DFT results

We ran r²SCAN on Ni_Al at the NiAl(110)//Ru(0001) CSL interface (1 antisite/0.93 nm², supercell matching 8:15 surface cells, rotation θ = 30°, ε(Ru) = -0.2%, -2.2%) (remark: not checked against measurements; an idealized interface, with no sites tried inside the Ru; the conductor would break within itself first) and found that its antisite segregation energy to the free NiAl fracture surface relative to a substitutional site in bulk NiAl (negative if bound) is 0.00 eV.